First-principles data

tetragonal Na2SrPaF8 (I-4m2) by r2SCAN => conduction-band effective mass along c 46 m_0
YbGeBr4 (P2/m) by r2SCAN+rVV10 => m_e*[010] 0.33 m_0, conduction-band effective mass at 11° from [10−1] 2.4 m_0, conduction-band effective mass at 17° from [101] 2.8 m_0
Ba6Te5Se (C2/m) by r2SCAN+rVV10 => m_e*[010] 0.40 m_0, conduction-band effective mass normal to that direction 0.39 m_0
tetragonal GaPSe4 (P-42c) by r2SCAN+rVV10 => electron effective mass in the ab plane 0.85 m_0, conduction-band effective mass along c 0.63 m_0
Na2Ge2Se5 (Pna21) by r2SCAN+rVV10 => conduction-band effective mass along c 0.32 m_0, m_e*[010] 0.68 m_0, electron effective mass m_e* along the a direction 0.75 m_0
orthorhombic Al2SnO4 (Ama2) by r2SCAN => conduction-band effective mass along c 0.70 m_0, electron effective mass m_e* along the a direction 0.79 m_0, m_e*[010] 1.7 m_0
CdInF5 (C2/c) by r2SCAN => m_n* at 3° to the bc-plane normal 0.44 m_0, m_e*[010] 0.46 m_0, conduction-band effective mass at 3° from the c axis 0.47 m_0
trigonal KW3Cl9 (P-31m) by r2SCAN+U => electron effective mass in the ab plane 18 m_0, conduction-band effective mass along c 9.4 m_0
CaBeNbN3 (P21/m) by r2SCAN => m_e*[010] 0.46 m_0, electron m* at 5° relative to the a axis 0.73 m_0, electron m* at 5° relative to the a–b plane normal 6.2 m_0
orthorhombic LiBaSmS3 (Pnma) by r2SCAN => m_e*[010] 0.32 m_0, conduction-band effective mass along c 0.61 m_0, electron effective mass m_e* along the a direction 0.79 m_0
hexagonal GdYF6 (P-6) by r2SCAN => conduction-band effective mass along c 21 m_0
triclinic C13H15Cl2NO2 (P-1) by r2SCAN+rVV10 => conduction-band effective mass at 15° from [1−1−1] 2.3 m_0, conduction-band effective mass at 13° from [111] 3.2 m_0
rhombohedral HfH2Te (R3m) by r2SCAN => electron effective mass in the ab plane 0.31 m_0, conduction-band effective mass along c 0.33 m_0
monoclinic Na2Re3S6 (C2/c) by r2SCAN => electron effective mass m_e* along the a direction 1.5 m_0, m_e* (⊥ ab) 2.2 m_0, m_e*[010] 4.8 m_0
AuSbS2 (P-1) by r2SCAN+rVV10 => conduction-band effective mass at 11° from [1−10] 0.29 m_0, conduction-band effective mass at 10° from [111] 0.46 m_0, conduction-band effective mass at 13° from [10−1] 0.69 m_0
Na3Ag3Sb2 (R-3m) by r2SCAN+rVV10 => electron effective mass in the ab plane 0.19 m_0, conduction-band effective mass along c 0.48 m_0
orthorhombic CuInHfTe2Se (Cmcm) by r2SCAN+rVV10 => electron effective mass m_e* along the a direction 0.13 m_0, conduction-band effective mass along c 0.47 m_0, m_e*[010] 0.88 m_0
Y2HfO5 (C2/c) by r2SCAN => m_e*[010] 1.1 m_0, conduction-band effective mass along c 3.1 m_0, effective electron mass along a* 16 m_0
monoclinic Sr4Ca4Mn7TiO24 (Cm) by r2SCAN+U => conduction-band effective mass along c 0.36 m_0, electron effective mass m_e* along the a direction 0.61 m_0, m_e*[010] 0.62 m_0
rhombohedral Y2MnSnO6 (R3) by r2SCAN+U => electron effective mass in the ab plane 0.48 m_0, conduction-band effective mass along c 0.42 m_0
monoclinic BaLaO2I (P21/m) by r2SCAN+rVV10 => conduction-band effective mass at 2° from the c axis 0.37 m_0, m_e*[010] 0.44 m_0, m_n* at 2° to the bc-plane normal 0.65 m_0
NaMnBr4 (C2/c) by r2SCAN+U+rVV10 => electron effective mass m_e* along the a direction 1.3 m_0, m_e*[010] 9.7 m_0, m_e* (⊥ ab) 16 m_0
trigonal AcCr(PO4)2 (P-3) by r2SCAN+U => electron effective mass in the ab plane 14 m_0, conduction-band effective mass along c 8.6 m_0
RbSrTiBr6 (Cc) by r2SCAN+U+rVV10 => electron effective mass m_e* along the a direction 4.9 m_0, m_e*[010] 29 m_0
orthorhombic AsPSe3 (Ima2) by r2SCAN+rVV10 => conduction-band effective mass along c 0.69 m_0, electron effective mass m_e* along the a direction 0.84 m_0, m_e*[010] 12 m_0
monoclinic C6H15N3O9 (P21) by r2SCAN+rVV10 => electron m* at 2° relative to the a axis 9.1 m_0
triclinic BaMgZn2F8 (P-1) by r2SCAN => electron effective mass at 23° from the b axis 0.53 m_0, conduction-band effective mass at 11° from [1−1−1] 0.57 m_0, conduction-band effective mass at 23° from [101] 0.59 m_0
orthorhombic CsMoO2Cl3 (Imma) by r2SCAN+rVV10 => m_e*[010] 1.2 m_0, electron effective mass m_e* along the a direction 5.4 m_0, conduction-band effective mass along c 29 m_0
monoclinic Fe2O(PO4) (C2/c) by r2SCAN+U => m_e*[010] 0.87 m_0, electron effective mass m_e* along the a direction 0.89 m_0, m_e* (⊥ ab) 26 m_0
rhombohedral MnPd3O8 (R-3m) by r2SCAN => electron effective mass in the ab plane 1.7 m_0, conduction-band effective mass along c 1.2 m_0
Tl2BaRuF8 (P2/m) by r2SCAN => electron effective mass m_e* along the a direction 6.8 m_0
orthorhombic SrYAl3O7 (Cmm2) by r2SCAN => m_e*[010] 0.46 m_0, electron effective mass m_e* along the a direction 0.48 m_0, conduction-band effective mass along c 0.52 m_0